In₃AlS₆ (Cm, monoclinic), +2.4% [100]/[010] shear strain / rVV10 (remark: doubtful: the cells may differ in a second way, such as a distortion that only some of them made, so their differences needn't come from the stated change) / lowest zone-centre optic mode frequency (negative when imaginary): 19.28 cm⁻¹
wurtzite-derived Mg₂PN₃ / r²SCAN / lowest zone-centre optic mode frequency (negative when imaginary): 241.4 cm⁻¹ / directionally averaged lattice thermal conductivity κ_L at 300 K: 27.44 W/(m·K) / average lattice thermal conductivity of the isotopically pure crystal at 300 K: 28.15 W/(m·K)
Cs₂MgPbSe₄ (I4̄2m, tetragonal) / PET-OMAD-S (machine-learned potential) / lowest zone-centre optic mode frequency (negative when imaginary): 49.51 cm⁻¹
Rb₂ZnGeS₄ (I4̄2m, tetragonal), in the Rb₂ZnGeSe₄ lattice / r²SCAN / lowest zone-centre optic mode frequency (negative when imaginary): 24.05 cm⁻¹
Ba2CuO2F (R-3m) / LDA+U / lowest zone-centre optic mode frequency (negative when imaginary): 51.37 cm⁻¹
CaMnF₆ (R3̄, rhombohedral), uniaxial strain ∥ [0001]: -1.5% / r²SCAN / lowest zone-centre optic mode frequency (negative when imaginary): 104.9 cm⁻¹
CoAg₂Cu (P4/mmm, tetragonal) / HSE12s (remark: doubtful) / lowest zone-centre optic mode frequency (negative when imaginary): 82.23 cm⁻¹
CaTeF₆ (Fm3̄m, cubic) / PBEsol / lowest zone-centre optic mode frequency (negative when imaginary): -29.67 cm⁻¹ / relative permittivity ε_r (electronic contribution, averaged over directions): 2.211 / directionally averaged long-wavelength refractive index: 1.487 / optical anisotropy Δn (n_e − n_o): 0.000
Ba5P4 (Cmce), -1.5% biaxial strain in the (001) plane / r²SCAN / lowest zone-centre optic mode frequency (negative when imaginary): 30.40 cm⁻¹ / relative permittivity ε_r (electronic contribution, averaged over directions): 8.326 / directionally averaged long-wavelength refractive index: 2.885
HfIr3 (Pm-3m) / HISS / lowest zone-centre optic mode frequency (negative when imaginary): 149.0 cm⁻¹
Mg₄GeSe₅ (I4/m, tetragonal), +1.5% equibiaxial strain in (001), other strain components zero / PBEsol / lowest zone-centre optic mode frequency (negative when imaginary): 63.85 cm⁻¹ / relative permittivity ε_r (electronic contribution, averaged over directions): 11.03 / directionally averaged long-wavelength refractive index: 3.322
MnCoZn₄ (P4/mmm, tetragonal), -3% [100] uniaxial strain, lateral dimensions fixed / r²SCAN (remark: doubtful) / lowest zone-centre optic mode frequency (negative when imaginary): 96.17 cm⁻¹